Simulation summary

compound  space group  case  method  remark  result  measured
hydroxylated monoclinic ZrO$_{2}$(001) surface with a bridging OH density of 7.5 nm⁻²  -  reaction O-H* + O-Hf(NEtMe)3* → (O)2Hf(NEtMe)2* + HNEtMe (later ligand exchange; following O-H* + Hf(NEtMe)4 → O-Hf(NEtMe)3* + HNEtMe; the grafted Hf is bonded to two O and one OH of the surface), surface cell area 1.07 nm²  ωB97M-V//r2SCAN+rVV10  r2SCAN+rVV10 missed its lab check on barriers  activation barrier 0.54 eV; reverse barrier (from the adsorbed products) 1.40 eV; overall barrier (largest rise from any state to a later one, desorption included) 1.50 eV  -
a-InGaZnO (In:Ga:Zn = 1:1:2)  -  H atom (neighbours Zn at 1.68 Å (which has 4 O), In at 2.05 Å (5 O); nearest O at 2.50 and 2.56 Å) at interstitial H (charge -1; as H on metal; nearest metals Zn at 1.7 Å, In at 2.1 Å, Zn at 2.3 Å, Ga at 2.6 Å and In at 3.2 Å)  LAK on r2SCAN geometries  such values missed their lab check, which had only other elements; a learned potential made the glass; usually not the lowest form at this charge  quadrupole coupling C_Q of ²H 0.055 MHz; field-gradient asymmetry η 0.10  -
a-InGaZnO (In:Ga:Zn = 4:1:1)  -  O atom (bonded to 2 In and 1 Ga at 1.82 to 2.34 Å), pristine, quenched model 3  r2SCAN  such values missed their lab check; a learned potential made the glass  quadrupole coupling C_Q of ¹⁷O -3.83 MHz; field-gradient asymmetry η 0.80  -
nitrogen at the coherent Rh(111)//Ru(0001) interphase boundary  -  0.75 nm² of interface per solute atom, supercell with 1:1 surface cells, rotation angle 0°, in-plane strains in Ru of -0.6% and -0.6%  PBEsol  the same calculation in r2SCAN missed its lab check; an idealized interface, with no sites tried inside the Ru; the conductor would break within itself first  Rice-Wang change in the work of separation per solute atom (negative if embrittling) (solute on the Ru fracture surface) -2.75 eV  -
gas-phase reaction W(OiPr)6 → WH(OiPr)5 + Me2CO  -  -  transition-state theory on PBE0-D3(BJ)  not checked against measurements  log10 of the high-pressure rate constant in s⁻¹ (200 °C) -10.1; log10 of the high-pressure rate constant in s⁻¹ (300 °C) -5.9; log10 of the high-pressure rate constant in s⁻¹ (400 °C) -2.9  -
BAs  F-43m  antiphase boundary on (110), after sliding sideways from the ideal structure, under 3% tensile strain along the plane's normal, counting the work against that constant stress  LDA on r2SCAN geometries  not checked against measurements  fault energy 292 mJ/m²  -
a-InGaZnO (In:Ga:Zn = 3:1:2)  -  O atom (bonded to 3 In and 1 Zn at 1.99 to 2.24 Å), pristine, quenched model 4  r2SCAN with semicore states  such values missed their lab check; a learned potential made the glass  quadrupole coupling C_Q of ¹⁷O 2.67 MHz  -
α-cristobalite SiO$_{2}$(101) surface with 4.9 single silanol groups per nm²  -  surface O atom (bonded to H and Si, and to Al of the adsorbate; donating an H bond to O; 0.1 Å below the adsorbate-free surface's top heavy atom) beside intact adsorbed AlMeCl2, areal coverage of 0.61 per square nanometer  PBEsol ΔSCF on r2SCAN+rVV10 geometries  its lab check passed, but had no case like this  core-level O 1s binding energy (from the vacuum level of the adsorbate-free surface, calibrated to one measured line) 539.73 eV; core-level O 1s binding-energy shift (relative to the substrate's own line) 1.79 eV  -
HfZrO4  P-1  C on O's site, an ordered alloy, on the 2i site with 1 Hf + 2 Zr + 1 O neighbours at a mean 2.20 Å  DD-RSH-CAM  an unsure finite-size correction  transition level above valence band (+6/+4) 3.19 eV; transition level below conduction band (+6/+4) 3.33 eV  -
reaction Rh(CH3CH(CH2)CH3)F* → RhF* + CH3CH(CH2)CH3* on Al/Rh-terminated RhAl(110)  -  -  rev-vdW-DF2  this method puts whole depositions too far uphill  reaction energy (each species adsorbed separately) 0.65 eV  -
wurtzite ZnO  -  -  optB88-vdW//rev-vdW-DF2  has imaginary modes; on a k-mesh that can miss the band edges  theoretical band gap 0.85 eV  band gap 3.2 eV (300 K)
a-InGaZnO (In:Ga:Zn = 2:1:2)  -  14 Ga atoms, pristine, quenched model 4  r2SCAN  not checked against measurements; a learned potential made the glass  mean initial-state Ga 1s binding-energy shift (of the 10 bonded to 4 O, relative to the mean of all) 0.02 eV; mean initial-state Ga 1s binding-energy shift (of the 3 bonded to 5 O, relative to the mean of all) -0.05 eV  -